Computed values

Calculations on the (11-20) face of hafnium carbide Hf2C in R-3m, rhombohedral (t_film = 8.1 Å) with DFT-PBEsol yield a work function φ of 3.28 eV.

Calculations on the (10-10) surface of Ti2Cu3Al in P63/mmc (4.3 Å film) with DFT-HSE06 yield a work function φ of 3.87 eV.

Calculations on the (110) face of MnCoPtGa intermetallic in F-43m, cubic (t_film = 8.4 Å) with HSEsol yield a work function φ of 4.78 eV.

Calculations on a substitutional Br impurity at the S site in a sheet of YZnPS (sublattice concentration 1/8) with r2SCAN+D3(BJ)-ATM (remark: doubtful) yield a work function φ of 4.60 eV.

Calculations on the (110) surface of PdAuIn2 in Fm-3m (11.7 Å film) with DFT-r2SCAN yield a work function φ of 4.40 eV.

With DFT-PBEsol, we obtain for the (100) face of MgSc2Sn2 intermetallic in P4/mbm, tetragonal (t_film = 7.4 Å) a work function φ of 3.54 eV.

With DFT (LDA), we obtain for the (10-10) face of Ti3Co2Ga3 intermetallic in P-62m, hexagonal (t_film = 22.8 Å) a work function φ of 4.31 eV.

With rev-vdW-DF2, we obtain for the (10-10) face of hafnium gallium nitride Hf2GaN in P63/mmc, hexagonal (t_film = 13.8 Å) a work function φ of 4.07 eV.

Calculations on the (001) face of Pd2Al intermetallic in Pnma, orthorhombic (t_film = 11.7 Å) with r2SCAN+rVV10 yield a work function φ of 4.51 eV.

Calculations on a film with its surfaces parallel to the (110) planes of MgTiZn2 intermetallic (ca. 9 Å thick, outermost magnesium exchanged for cadmium) with HISS yield a work function φ of 4.58 eV.

With vdW-DF3-opt1, we obtain for the (100) face of titanium nickel silicide TiNiSi2 in P4/nmm, tetragonal (t_film = 10.7 Å) a work function φ of 4.63 eV.

With HSEsol, we obtain for the (101) surface of Ti5In4Al in P4/mmm (8.7 Å film) a work function φ of 3.65 eV.

Calculations on the (100) face of La3PdZn intermetallic in C2/m, monoclinic (t_film = 8.2 Å) with DFT-PBEsol yield a work function φ of 2.73 eV.

With DFT-r2SCAN, we obtain for the (010) surface of Zr4BTe4 in C2/m (5.6 Å film) a work function φ of 4.08 eV.

With DFT-r2SCAN, we obtain for a (110) film of Ti2MoAl (about 14 Å thick, with Ta for the outermost Ti) a work function φ of 4.96 eV.

With rev-vdW-DF2, we obtain for a film with its surfaces parallel to the (110) planes of LaYInGa intermetallic (ca. 8 Å thick, outermost indium exchanged for tin) a work function φ of 3.75 eV.

Calculations on the (110) face of lanthanum platinum germanide LaPt2Ge in Pnma, orthorhombic (t_film = 7.7 Å) with vdW-DF3-opt2 yield a work function φ of 3.90 eV.

With DFT-HSE06, we obtain for the (110) face of magnesium nickel hydride MgNi2H3 in Cmce, orthorhombic (t_film = 4.0 Å) (remark: doubtful) a work function φ of 3.65 eV.

With AM05, we obtain for the (110) face of AuAg5 intermetallic in P4/mmm, tetragonal (t_film = 6.1 Å) a work function φ of 4.25 eV.

Calculations on a sheet of Ni2BiS in Pmma (2 layers) with r2SCAN+rVV10 yield a work function φ of 4.25 eV.

Calculations on the (010) face of plutonium nickel carbide PuNiC2 in Amm2, orthorhombic (t_film = 6.8 Å) with rVV10 yield a work function φ of 4.02 eV.

Calculations on the (11-20) face of scandium indium bismuth nitride Sc4InBiN2 in P-6m2, hexagonal (t_film = 8.2 Å) with DFT-HSE06 yield a work function φ of 3.41 eV.

Calculations on a film with its surfaces parallel to the (11-20) planes of Fe3CoNi intermetallic (ca. 7 Å thick, outermost iron exchanged for ruthenium) with DFT-HSE06 (remark: doubtful) yield a work function φ of 4.37 eV.

Calculations on the (100) surface of WMo in P4/nmm (6.7 Å film) with DFT (LDA) yield a work function φ of 5.27 eV.

Calculations on a two-dimensional (2D) nanosheet of CuClI in C2/m, monoclinic (thickness of 2 layers) with TM (remark: doubtful) yield a work function φ of 5.65 eV.

With r2SCAN+SOC, we obtain for the (110) face of AgAuSn intermetallic in F-43m, cubic (t_film = 9.0 Å) a work function φ of 4.53 eV.

Calculations on the AlB2-type zirconium boride (10-11) surface (t_film = 6.5 Å) with DFT-HSE06 yield a work function φ of 4.01 eV. Measurements on ZrB2 (P6/mmm) find a work function of 3.67 eV (extrapolated to 0 K; increases linearly with temperature, thermionic emission).

With optPBE-vdW, we obtain for the (110) face of ZrNbMn2 intermetallic in P4/mmm, tetragonal (t_film = 6.5 Å) a work function φ of 4.38 eV.

Calculations on a (110) film of LaO (about 10 Å thick, with Nd for the outermost La) with DFT-PBEsol yield a work function φ of 1.95 eV.

Calculations on the (11-20) face of strontium telluride Sr4Te3 in R-3m, rhombohedral (t_film = 11.5 Å) with DFT-PBEsol yield a work function φ of 2.59 eV.

Calculations on the (101) surface of Ti2NbRu3 in P4/mmm (8.7 Å film) with optB88-vdW yield a work function φ of 4.04 eV.

Calculations on the (110) surface of ScNbRuRh in F-43m (13.4 Å film) with vdW-DF-cx yield a work function φ of 4.33 eV.